Q: What does DFT-r2SCAN give for tetragonal LiHo3Se4 (I4/mmm)?
A: The ΔE_f is -2.00 eV/atom.

Q: What does DFT-HSE06 give for triclinic Ca6La5InGa18O6S36 (P1)?
A: The V/N is 21.9 Å³ per atom.

Q: What does r2SCAN+rVV10 give for the (211) surface of CdAs2 (I4122) (remark: may be polar)?
A: The surface energy is 0.79 J/m².

Q: What does DFT-r2SCAN give for a (0001) slab of rhombohedral Ca2Sc8N9 (R-3m)?
A: The work function is 4.02 eV.

Q: What does DFT-r2SCAN give for orthorhombic LaAlN2 (Pnma)?
A: The magnetic moment is 0.00 Bohr magnetons per atom.

Q: What does band alignment (HSE06, as a correction to r2SCAN) give for a (-211) slab of triclinic PbNd6O4(PO4)4 (P-1) (against: InP) (remark: 4f levels left out)?
A: The HSE06 valence band offset (hole barrier) from InP is 1.64 eV and the HSE06 barrier min(Φ_e, Φ_h) for injection from InP at the most stable surface is 1.64 eV.

Task: estimate the DFT-r2SCAN result for a (110) slab of tetragonal CaGd3Tb4N8 (I4/mmm).
Answer: surface energy 1.03 J/m²

Q: What does DFT-r2SCAN give for a (001) slab of monoclinic K2TlIn9Ga6O24 (C2/m)?
A: The surface energy is 0.31 J/m².

Q: What does DFT-r2SCAN give for La4Mn3O12 (P21/c)?
A: The calculated density is 6.67 g/cm³, the ΔE vs. competing phases is -25 meV per atom and the energy of cohesion is 6.15 eV/atom.

Q: What does DFT-HSE06 give for orthorhombic GeSO4 (Pnma)?
A: The calculated band-gap energy is 6.17 eV.

Task: estimate the DFT-r2SCAN result for rhombohedral Sr11Mg24Sb24 (R-3).
Answer: V/N 30.8 Å³ per atom

Q: What does B3LYP give for orthorhombic Au17InAl18S36 (Amm2)?
A: The calculated electronic band gap E_g with SOC included is 1.76 eV, the calculated density is 5.74 g/cm³ and the ΔE vs. competing phases is 54 meV per atom.

Task: estimate the r2SCAN+rVV10 result for tetragonal Tb2Ge2O7 (P41212).
Answer: ΔE_f -2.91 eV/atom

Task: estimate the DFT-r2SCAN result for KRh2O4 (Pmmn).
Answer: V/N 14.4 Å³ per atom

Q: What does DFT-r2SCAN give for Fe2Ni3Al (C2/m)?
A: The calculated density is 7.66 g/cm³, the ΔE vs. competing phases is 41 meV per atom, the energy of cohesion is 4.74 eV/atom and the density of states at the Fermi level is 0.46 per eV per atom.

Q: What does r2SCAN+rVV10 give for a (110) slab of tetragonal InAlSe2 (I4/mcm)?
A: The surface energy is 0.31 J/m².

Task: estimate the HSE06+D3 result for Cd7Zn2(OH)Se2S6Cl (Cmc21).
Answer: magnetic moment 0.00 Bohr magnetons per atom

Measurements on Nd2O3 (P-3m1) find a formation enthalpy of -1783 kJ/mol (298 K).
Q: What does DFT-r2SCAN give for orthorhombic Nd2O3 (Pnma) (no spin)?
A: The ΔE_f is -3.56 eV/atom.

Q: What does DFT-r2SCAN give for monoclinic Sr23SiO24 (Cm)?
A: The calculated density is 4.88 g/cm³, the ΔE vs. competing phases is 76 meV per atom and the energy of cohesion is 5.27 eV/atom.

Q: What does HSE06 with spin-orbit coupling where it matters, averaged at 300 K, over all directions give for monoclinic CaMg2AsP (P21/c)?
A: The ⟨m_h*⟩ (HSE06) is 0.47 m₀.

Task: estimate the DFT-PBEsol result for trigonal YNb27V26C54 (P-3m1).
Answer: V/N 10.0 Å³ per atom

Task: estimate the DFT-HSE06 result for monoclinic Y2MgSiO6 (P21/c).
Answer: calculated minimum direct band gap 7.50 eV

Q: What does DFT-r2SCAN give for trigonal NiZr2Te4 (P-3m1)?
A: The magnetic moment is 0.00 Bohr magnetons per atom.

Task: estimate the r2SCAN+rVV10 result for CsK7Si8 (Pa-3) (no spin).
Answer: calculated density 1.96 g/cm³ and energy of cohesion 2.97 eV/atom

Task: estimate the DFT-r2SCAN result for Th2FeIr5B2 (P4/mbm) (remark: the magnetic order is undecided).
Answer: magnetic moment 0.00 Bohr magnetons per atom

Task: estimate the DFT-PBEsol result for cubic Ti9Pt7N2 (Pm-3m).
Answer: compression modulus 212 GPa

Task: estimate the DFT-r2SCAN result for a (12-32) slab of rhombohedral Nb7C6 (R-3).
Answer: surface energy 1.85 J/m²

Task: estimate the r2SCAN+rVV10 result for a (0001) slab of rhombohedral SrSn2Bi (R-3m).
Answer: work function 3.81 eV

Task: estimate the DFT-r2SCAN result for tetragonal Ga2Zr7N7 (P4/nmm).
Answer: calculated density 6.95 g/cm³, ΔE vs. competing phases 87 meV per atom, energy of cohesion 6.56 eV/atom and density of states at the Fermi level 0.30 per eV per atom

Task: estimate the DFT-r2SCAN result for orthorhombic Mg23ZnSb4As4N8 (Amm2).
Answer: shear modulus 71 GPa and tensile modulus 169 GPa

Q: What does DFT-r2SCAN give for hexagonal La3MnSi5 (P-62m)?
A: The magnetic moment is 0.29 Bohr magnetons per atom.

Task: estimate the band alignment in G0W0 (on r2SCAN's bands) result for the (01-12) surface of LiBiF6 (R-3).
Answer: G0W0 ionization potential 13.32 eV and E_vac − E_CBM (G_0W_0) 6.22 eV